Simulation summary

GeSi2Ti6 (P31m), neutral titanium vacancy (4-fold site), 54-atom host supercell, chemical potentials taken from the elemental phases by r2SCAN -> energy of formation 2.6 eV
AlCr3FeMgO8 (R3m) by PBEsol+DMFT (remark: not the ground state) -> largest paramagnetic-state d-shell local moment at long times 3.836 μB, largest equal-time local magnetic moment of any d shell 3.859 μB
C4Sc2Ta3 (C2/m), (001) facet, 6.9 Å thick film by r2SCAN -> N(E) within ~0.2 eV of EF 0.571 states/eV per atom
ordered Cd0.5Zn0.5Se0.25Te0.75 (Pm), neutral oxygen in an interstitial position, supercell of 32 atoms by r2SCAN -> displacement d_max of the most displaced host atom 0.559 Å